| crystal | space group | case | method | result |
|---|---|---|---|---|
| CuAu-I ordered Ga$_{0.5}$In$_{0.5}$As | - | (001) in-plane biaxial strain of +1%, no out-of-plane cell relaxation | DFT (PBEsol) | average nearest-neighbour interatomic distance 2.531 Å; shortest center-to-vertex distance in the As coordination polyhedron 2.498 Å; longest As–X distance (X = first-shell neighbor) 2.630 Å |
| monoclinic PtPd$_{2}$NiSi$_{4}$ | Pm | (001) in-plane biaxial strain of +1.5%, no out-of-plane cell relaxation | DFT (PBEsol) | average nearest-neighbour interatomic distance 2.390 Å; shortest center-to-vertex distance in the Si coordination polyhedron 2.361 Å; longest Si–X distance (X = first-shell neighbor) 2.896 Å |
| trigonal AuScSe$_{2}$ | P3m1 | cell parameters taken from AuGaSe$_{2}$ | DFT (PBEsol) | average nearest-neighbour interatomic distance 2.587 Å; average nearest-neighbor distance at the 4-coordinate Sc site 2.616 Å |
| InGa5N6 | Cm | -1.5% biaxial strain in the (001) plane, other dimensions held | DFT (PBEsol) | average nearest-neighbour interatomic distance 1.939 Å; shortest center-to-vertex distance in the N coordination polyhedron 1.900 Å; longest N–X distance (X = first-shell neighbor) 2.099 Å |